## HfO$_2$, O knock-on, monoclinic baddeleyite lattice (a < b < c, β = 99°), single 24.8 eV recoil of an atom with 4-fold Hf coordination, simulation box of 192 atoms at 0 K, initial velocity roughly 3° from [010] and 48° from the vector to a bonded neighbor, along a line passing 0.4 Å from the O atom 2.7 Å in front
r²SCAN molecular dynamics results
final number of hafnium vacancies (V_Hf): 0.00
final number of oxygen vacancies (V_O): 1
final N$_{int}$ + N$_{off}$-site + N$_{antisite}$: 2
number of same-species replacements: 2
distance between the initial and final positions of the primary knock-on atom (PKA): 0.1 Å